Computed values

HSE12s run on Sr2SnPbSi (space group Pm), +2.4% biaxial strain in the (010) plane (remark: without LO-TO splitting) finished: highest zone-center phonon = 275 cm⁻¹
r²SCAN run on L21 TiCo₂Ga, +1.5% equibiaxial strain in (001) finished: lowest optical phonon at the zone centre (negative if imaginary) = 214.6 cm⁻¹
MACE-MPA-0+D3(BJ) (machine-learned potential) run on Cs2 Se3 Sn1 (space group #63) (remark: without LO-TO splitting) finished: highest zone-center phonon = 230 cm⁻¹
r²SCAN run on Ag8 F6 S1 (space group #148), +1% equibiaxial strain in (101̄0) finished: calculated smallest direct gap = 0.509 eV
WC run on Hf4PdAg (space group Cmmm) finished: calculated band gap = 0.00 eV
LDA+SOC run on Lu1 Zn1 (space group #221), in the unit cell of ZrZn finished: density of states within about 0.2 eV of the Fermi level = 1.027 states/eV per atom, mean Fermi velocity = 2.895 10⁵ m/s
GGA-PBEsol run on Ag5 Pd1 Sn2 (space group #139) (remark: doubtful: the cell and its end members may not have kept one structure) finished: energy of mixing from Pd3Sn and Ag3Sn in the Pm-3m structure = 5.614 meV/atom
BLYP run on orthorhombic ZnGeN2 (space group Pna21), +2% uniaxial strain along [100] finished: calculated band gap = 1.98 eV; vs expt.: ZnGeN2 (Pna21): band gap 3.4 eV (vapor-liquid-solid grown, photoluminescence)
CAM-B3LYP+SOC run on Al1 N5 Sc2 Y2 (space group #160), [11̄00] axis strained uniaxially by +2% finished: calculated band gap = 3.96 eV
r²SCAN run on Nb2VMn3 (space group P4/mmm) finished: volume = 13.4 Å³ per atom
HSE run on Ru4 Ta1 W1 (space group #65) finished: formation energy = -0.01 eV per atom
PET-OMAD-S (machine-learned potential) run on Mn1 Ti3 (space group #71), at p = 4.5 GPa finished: volume = 14.1 Å³ per atom
HSE run on Sn2Hg4Se5Te (space group P3m1) finished: calculated band gap = 0.00 eV
rev-vdW-DF2 run on Al1 Pd2 Pt1 (space group #123) finished: volume = 14.8 Å³ per atom
HSE run on As2 Be1 Pb2 Sb2 Zn1 (space group #1) finished: volume = 27.8 Å³ per atom
r²SCAN run on Al1 As1 Ga3 Sb3 (space group #25), +2.4% equibiaxial strain in (100) finished: volume = 28.3 Å³ per atom